DFT results

According to r2SCAN ΔSCF, an O atom (neighbours Ga at 1.81 Å (which has 4 O), Ga at 1.85 Å (4 O), Zn at 2.08 Å (4 O)) in amorphous InGaZnO4 (defect-free, quenched sample 5) (remark: not checked against measurements; a learned potential made the glass) has a ΔE$_{B}$(O 1s) with respect to the pristine-film O average of 0.72 eV.